First-principles data

Task: estimate the PBEsol result for the Ti2TaNbN4(100) surface in I4/mmm, tetragonal (film thickness 4.3 Å).
Answer: electronic density of states near the Fermi level (within about 0.2 eV) 0.696 states/eV per atom

Q: What does PBEsol give for the K5H3F2(100) surface in C2/m, monoclinic (film thickness 11.1 Å)?
A: The E_vac − E_VBM is 2.78 eV.

Task: estimate the LDA result for the Cs3Rb2I5(100) surface in C2/m, monoclinic (film thickness 7.6 Å) (remark: doubtful: it includes the strain energy of another functional's geometry).
Answer: surface energy γ 0.27 J m-2

Q: What does HISS give for the Cd4HgS3Te2(010) surface in Cm, monoclinic (film thickness 8.6 Å)?
A: The E_vac − E_VBM is 6.37 eV.

Task: estimate the BEEF-vdW result for Ag substituting for Pd (next to 2 Ge and 9 Pd) in Pd5Ge in C2/m (1 in 30) (remark: doubtful: it includes the strain energy of another functional's geometry).
Answer: substitution energy E_sub 0.44 eV

Task: estimate the PBEsol result for the Re_W defect in TiW3 in R-3m, rhombohedral (1 out of 24).
Answer: electronic density of states near the Fermi level (within about 0.4 eV) 0.782 states/eV per atom

Q: What does r2SCAN give for the (110) surface of B2 ScZn in Pm-3m (11.7 Å film)?
A: The surface energy γ is 1.45 J m-2.

Q: What does r2SCAN give for the Cd3SnSe4(100) surface in I-42m, tetragonal (film thickness 6.2 Å)?
A: The E_vac − E_VBM is 5.95 eV.

Task: estimate the r2SCAN+D3(BJ)-ATM result for the neutral v_Ge defect (7-fold site) in Na5GaGe2 in P21/m, monoclinic (supercell size: 32 atoms) (remark: doubtful: a label or description may not fit the structure that was computed).
Answer: calculated max. energy gap near E_F 0.368 eV and calculated energy of the lowest unoccupied state relative to the highest occupied state 0.000 eV

Q: What does HISS give for the Ge_I defect (site 2 of 2) in a sheet of LiInI4O12 (1 out of 8) (remark: doubtful)?
A: The E_vac − E_VBM is 8.43 eV.

Task: estimate the HISS+SOC result for the RuSbAs(110) surface in P21/c, monoclinic (film thickness 12.4 Å) (remark: doubtful).
Answer: E_vac − E_VBM 5.14 eV

Task: estimate the MS1 result for the (100) surface of TiCrN in P4/nmm (5.9 Å film) (remark: doubtful).
Answer: net magnetization 0.33 μB/atom

Q: What does MACE-MPA-0 (machine-learned potential) give for the As_O defect (4-fold site) in Ca2SnO4 in Pbam, orthorhombic (1 out of 16)?
A: The substitution energy E_sub is 6.02 eV.

Q: What does r2SCAN give for a neutral Zn-on-Au antisite (5-fold site) in Ca3Au4Zn7 in P-1 (28-atom cell)?
A: The average outward displacement of the defect's nearest neighbors is -0.043 Å and the greatest distance moved by any host atom is 0.072 Å.

Q: What does PBEsol+DMFT give for Y2Ni2Te in P-6m2, hexagonal?
A: The largest paramagnetic-state d-shell local moment at long times is 0.112 μ_B, the max. d-shell μ_inst is 1.008 μ_B and the QP mass enhancement is 1.235.

Q: What does r2SCAN give for the P_S defect (site 3 of 5) in MgPb2Sn2S5 in R3m, rhombohedral (1 out of 15)?
A: The length of lattice vector a is 4.028 Å, the c lattice constant is 51.20 Å, the avg. dopant–NN distance (6 neighbors) is 2.775 Å and the relative variation of the volume per atom is -0.310 %.

Task: estimate the MN12-SX result for a neutral In-on-Ga antisite (next to 4 Sb) in InGa3P2Sb2 in P-4m2 (32-atom cell).
Answer: calculated max. energy gap near E_F 0.576 eV and calculated energy of the lowest unoccupied state relative to the highest occupied state 0.576 eV

Q: What does N12 give for a neutral Co vacancy in Hf2FeIr2CoGa2 in P-4m2 (32-atom cell, from the pure elements) (remark: doubtful: it includes the strain energy of another functional's geometry)?
A: The defect formation energy is 0.78 eV.

Task: estimate the HSE06 result for the Ca2Zn3Ge(110) surface in Pmc21, orthorhombic (film thickness 11.4 Å).
Answer: electron work function 4.28 eV

Q: What does HISS give for the S_Se defect in Y6Te3Se2 in C2/m, monoclinic (1 out of 6)?
A: The electronic density of states near the Fermi level (within about 0.4 eV) is 0.451 states/eV per atom.

Q: What does PBEsol give for a (010) film of TaPt2Si3 (about 9 Å thick (on the ordered crystal's own axes), with V for the outermost Ta)?
A: The electronic density of states near the Fermi level (within about 0.2 eV) is 0.527 states/eV per atom.

Q: What does HSE06 give for Mo substituting for Zn in ZnWO4 in P2/c (1 in 4)?
A: The calculated max. energy gap near E_F is 2.020 eV, the calculated energy of the lowest unoccupied state relative to the highest occupied state is 0.429 eV, the total spin magnetic moment of the cell is 3.994 μ_B and the maximum spin magnetic moment on a single atom is 2.493 μ_B.

Q: What does r2SCAN+D4 give for Mg2Si2P3As in C2, monoclinic?
A: The static ε_r is 10.2.

Task: estimate the HSE06 result for NbRhCuIn in F-43m, cubic.
Answer: calculated max. energy gap near E_F 0.339 eV and calculated energy of the lowest unoccupied state relative to the highest occupied state 0.339 eV